DFT results

| Compound | System | Functional | Remark | Result |
|---|---|---|---|---|
| near-interface V_N–H defect in the HfO2/GaN(0001) stack | in the GaN, 1.5 Å away from interface 1 with HfO2, gallium face (0001) | HSE06 | one site in one model; the defect moves or rebonds away from this site; includes a wider rearrangement of the stack; the passivant doesn't stay bonded at the defect; its depth differs with its charge; not checked against measurements | binding energy (positive if bound) relative to a free H atom (charge +3 before and after) 1.87 eV; binding energy (positive if bound) relative to a free H atom (charge +2 before and after) 2.53 eV; binding energy (positive if bound) relative to a free H atom (Fermi level at the VBM of GaN) 4.95 eV; binding energy (positive if bound) relative to a free H atom (Fermi level at mid-gap of GaN) 3.35 eV |
| V_Si-H complex near the interface of SiO2 on polar 4H-SiC faces | 0.7 Å into the 4H-SiC from its (0001) silicon-face interface with SiO2 (interface 1) | r²SCAN | one site in one model; the defect moves or rebonds away from this site; includes a wider rearrangement of the stack; not checked against measurements | binding energy (positive if bound) relative to a free H atom (charge 0 before and after) 3.44 eV |
| near-interface V_O–H defect in the Al2O3/GaN(0001) stack | interface 2, GaN (000-1) (N face)/amorphous Al2O3, d = 1.1 Å into the Al2O3 | HISS | one site in one model; the defect moves or rebonds away from this site; the passivant doesn't stay bonded at the defect; includes a wider rearrangement of the stack; its depth differs with its charge; not checked against measurements | binding energy (positive if bound) relative to a free H atom (charge 0 before and after) 1.55 eV |
| substitutional P on the Si site with added H near the HfO2/Si(001) interface | 3.1 Å deep in Si, interface 1, top HfO2/Si(001) interface | HISS | one site in one model; its depth differs with its charge; not checked against measurements | binding energy (positive if bound) relative to a free H atom (charge +1 before and after) 0.97 eV; binding energy (positive if bound) relative to a free H atom (charge 0 before and after) 2.11 eV; binding energy (positive if bound) relative to a free H atom (Fermi level at the VBM of Si) 3.54 eV; binding energy (positive if bound) relative to a free H atom (Fermi level at mid-gap of Si) 2.84 eV; binding energy (positive if bound) relative to a free H atom (Fermi level at the CBM of Si) 2.13 eV |